Compound & Symmetry & Case & Method & Remark & Result & experimental value \\
\hline
orthorhombic uranium zirconium carbide UZr$_3$C$_4$ & Cmmm & - & r2SCAN meta-GGA & - & formation energy -0.82 eV/atom & - \\
orthorhombic zirconium sulfide Zr$_3$S$_4$(001) surface & Cmmm & sites: 1 & RPA, on RPBE's structures & - & adsorption energy of H in the RPA -0.92 eV & - \\
Cd4Te3S & Pmm2 & - & HSE06 hybrid DFT & - & computed least direct gap 1.35 eV & - \\
NaLiSiB3 & P-3m1 & - & HSE06 hybrid DFT & - & computed band gap 2.02 eV & - \\
orthorhombic zinc lead tin phosphide Zn$_3$PbSn$_2$P$_6$ & Fdd2 & - & r2SCAN+rVV10 & with spin-orbit coupling & energy above competing phases 64 meV/atom & - \\
calcite-type CdCO$_3$ & - & - & r2SCAN meta-GGA & - & formation energy -1.50 eV/atom & formation enthalpy -754 kJ/mol, or -1.56 eV/atom (trigonal) \\
orthorhombic intermetallic FeCo$_2$ & Fmmm & - & r2SCAN meta-GGA & - & shear modulus 111 GPa; Young's modulus 281 GPa & - \\
orthorhombic yttrium zirconium oxide Y$_2$ZrO$_5$ & Pnma & - & r2SCAN meta-GGA & - & bulk modulus 187 GPa & - \\
Mn2FeRh4Sn & Pmmn & - & r2SCAN meta-GGA & - & formation energy -0.47 eV/atom & - \\
trigonal Ca$_4$Cd$_5$O$_8$(OH)F & P-3m1 & - & HSE06+D3 & - & formation energy -2.05 eV/atom & - \\
PtSeO3 & P21/m & - & HSE06+D3 & - & formation energy -0.52 eV/atom & - \\
tetragonal titanium molybdenum phosphide TiMo$_2$P & I-42m & - & r2SCAN meta-GGA & - & volume 14.7 Å³/atom & - \\
BaSb2O6 & P-31m & (10-11) surface & r2SCAN meta-GGA & - & surface energy 0.88 J/m2 & - \\
trigonal MnGeTeO$_6$ & P312 & - & r2SCAN+U & - & shear modulus 66 GPa; Young's modulus 172 GPa & - \\
trigonal palladium zirconium telluride Pd$_2$ZrTe$_4$ & P3m1 & - & vdW-DF-cx & - & density 7.95 g/cm³; energy above competing phases 71 meV/atom; states at Fermi level 0.59 per eV per atom & - \\
C11b NbSi2 & I4/mmm & (001) surface, sites: 1 & RPA, on RPBE's structures & - & adsorption energy of H in the RPA -0.44 eV & - \\